Simulation summary

Pb₄ZnS₄Te [Imm2, no. 44] by HSE06 -> calculated band gap Eg 0.68 eV
RbSc₂Cl₇ [Cmmm, no. 65], under biaxial strain of -3% in the (001) plane by r2SCAN+D3(BJ) -> lowest q = 0 optical phonon frequency ν_opt (minus sign if imaginary) -33.74 cm^-1, one-third of the trace of the high-frequency dielectric tensor 3.563, polarization-averaged long-wavelength refractive index 1.888